First-principles data

SnPt₃Ge₂ (P6/mmm, hexagonal) was studied in PET-OMat-S (machine-learned potential) (remark: doubtful: it relaxed to a cell whose proportions differ from the given one's by over 8%; without LO-TO splitting), where its top zone-centre optical mode equals 216 cm⁻¹. Within DFT-PBEsol, TaV₂MoSe₆ (R3, rhombohedral) (at p = 5 GPa) (remark: without LO-TO splitting) is found to have a top zone-centre optical mode of 301 cm⁻¹. BiGaF₆ (R-3, rhombohedral) was studied in r2SCAN+D3(BJ)-ATM (remark: without LO-TO splitting), where its top zone-centre optical mode equals 582 cm⁻¹. Within DFT-r2SCAN, ordered Ga₀.₅Al₀.₅P (P-4m2, tetragonal) ((110)-plane biaxial strain: -1.6%) (remark: without LO-TO splitting) is found to have a top zone-centre optical mode of 467 cm⁻¹. Within DFT-r2SCAN, LaMnFeSn₂ (I-4m2, tetragonal) (remark: not the ground state; without LO-TO splitting) is found to have a top zone-centre optical mode of 205 cm⁻¹. Within PET-OMat-S (machine-learned potential), NbCoRuSi₂ (I-4m2, tetragonal) (remark: without LO-TO splitting) is found to have a top zone-centre optical mode of 553 cm⁻¹. Within SevenNet-l3i5 (machine-learned potential), NaAgCdGeO4 (I-4) (on the lattice of NaAgCdPbO4) (remark: without LO-TO splitting) is found to have a top zone-centre optical mode of 606 cm⁻¹. InGaAlN₃ (P3m1, trigonal) ((11-20)-plane biaxial strain: -1%) was studied in DFT-PBEsol (remark: without LO-TO splitting), where its top zone-centre optical mode equals 757 cm⁻¹. Within DFT-HSE06, L21 TaCo₂Ga (biaxially strained by -3.6% in the (001) plane, cell otherwise fixed) (remark: without LO-TO splitting) is found to have a top zone-centre optical mode of 277 cm⁻¹. Hf₂Nb₂N₃ (I4/mmm, tetragonal) was studied in MACE-MPA-0 (machine-learned potential) (remark: without LO-TO splitting), where its top zone-centre optical mode equals 513 cm⁻¹. Within DFT-HSE06, RbHgAlF₆ (P312, trigonal) (in the RbHgGaF₆ lattice) (remark: without LO-TO splitting) is found to have a top zone-centre optical mode of 539 cm⁻¹. Ti₂GaN (R-3m, rhombohedral) was studied in DFT-r2SCAN (remark: without LO-TO splitting), where its top zone-centre optical mode equals 597 cm⁻¹. La₃P₂O (Immm, orthorhombic) was studied in DFT-r2SCAN (remark: without LO-TO splitting), where its top zone-centre optical mode equals 287 cm⁻¹. Within DFT-PBEsol, KInO₂ (P6₃/mmc, hexagonal) (biaxially strained by +2% in the (11-20) plane, cell otherwise fixed) (remark: without LO-TO splitting) is found to have a top zone-centre optical mode of 476 cm⁻¹. ordered InP₀.₂₅Sb₀.₇₅ (R3m, rhombohedral) (biaxially strained by -4.5% in the (0001) plane, cell otherwise fixed) was studied in DFT-r2SCAN (remark: without LO-TO splitting), where its top zone-centre optical mode equals 324 cm⁻¹. Ba₂Rh (Fm-3m, cubic) was studied in optB88-vdW (remark: without LO-TO splitting), where its top zone-centre optical mode equals 91 cm⁻¹. Within MACE-MPA-0 (machine-learned potential), ordered Ga₀.₇₅Al₀.₂₅As₀.₅Sb₀.₅ (R3m, rhombohedral) (ε_[1-100] = +1%, uniaxial) (remark: without LO-TO splitting) is found to have a top zone-centre optical mode of 333 cm⁻¹. Measurements on unstrained NbC (Fm-3m) find a zone-centre TO phonon of 17 THz (zone-centre optical mode, TO and LO not distinguished). Within DFT-PBEsol, rock-salt NbC (Fm-3m) (+0.75% uniaxial strain along [111]) (remark: without LO-TO splitting) is found to have a top zone-centre optical mode of 538 cm⁻¹. Within MACE-MPA-0 (machine-learned potential), Na₂LaBiSe₄ (P2/m, monoclinic) (remark: without LO-TO splitting) is found to have a top zone-centre optical mode of 183 cm⁻¹. Within DFT-HSE06, PtPd₃ (Pm-3m, cubic) (in the PtNi₃ lattice) (remark: without LO-TO splitting) is found to have a top zone-centre optical mode of 313 cm⁻¹. CTe₂ (R-3c, rhombohedral) was studied in PET-OMAD-S+D3(BJ) (machine-learned potential) (remark: without LO-TO splitting), where its top zone-centre optical mode equals 1009 cm⁻¹. CsKSn2O3 (C2) was studied in DFT-HSE06 (remark: without LO-TO splitting), where its top zone-centre optical mode equals 671 cm⁻¹. Within PET-MAD-S 1.6+D3(BJ) (machine-learned potential), Ga4TeS3 (P3m1) (remark: without LO-TO splitting) is found to have a top zone-centre optical mode of 344 cm⁻¹. PdCu₄Sb (F-43m, cubic) (+2.25% shear, axes [001] and [110]) was studied in DFT-PBEsol (remark: without LO-TO splitting), where its top zone-centre optical mode equals 336 cm⁻¹.